Simulation summary

According to HSE06, the (101) surface of SrSc2S4 (Pnma) (ending in S over ScS, S and S, from the bulk band edges) has an electron affinity (EA) of 4.49 eV.